First-principles data

tetragonal Ba1 Fe1 P1 in P4/nmm, (100)-oriented surface, film 9.5 angstroms in thickness by DFT-HSE06 -> WF 2.70 eV
La6Te3SeS2 in C2/m, (010) surface, 12.9 Å film by vdW-DF (remark: doubtful) -> WF 2.37 eV
cubic Cr1 Ir1 Si1 V1 in F-43m, (110)-oriented surface, film 4.1 angstroms in thickness by DFT-r2SCAN (remark: doubtful) -> WF 4.64 eV
rhombohedral Bi1 P1 Sc2 in R3m, (11-20)-oriented surface, film 5.6 angstroms in thickness by DFT-PBEsol (remark: doubtful: this method may have relaxed the cell to another structure than the given one) -> WF 3.19 eV
trigonal Co1 Nb1 Te2 in P3m1, two-dimensional crystal, number of layers: 3 by r2SCAN+D3(BJ) (remark: doubtful) -> WF 4.91 eV
monoclinic Co1 V10 in C2/m, (100)-oriented surface, film 10.4 angstroms in thickness by r2SCAN+rVV10 -> WF 3.72 eV
tetragonal Ca2 P1 Sb2 Sc2 in I4/mmm, (100)-oriented surface, film 4.8 angstroms in thickness by DFT-r2SCAN -> WF 2.88 eV
hexagonal Au1 Sc1 Si1 in P-6m2, (11-20)-oriented surface, film 8.4 angstroms in thickness by DFT-HSE06 -> WF 4.22 eV